Simulation summary

compound	symmetry	system	method	remark	result
SnSiGe2	I-42d	-	r²SCAN	-	volume 24.6 Å³ per atom
HfVS4 (hafnium vanadium sulfide)	#12	two-dimensional (2D) nanosheet, 1 layer	r²SCAN+D3(BJ)	doubtful: it includes the strain energy of another functional's geometry	formation energy -1.34 eV per atom
half-Heusler TiPtGe(110) surface	#216	4.2 Å film	SevenNet-l3i5 (machine-learned potential)	-	surface energy 1.40 J/m²
Ga2Al3P2As3	#8	-	PBE	-	formation energy -0.47 eV per atom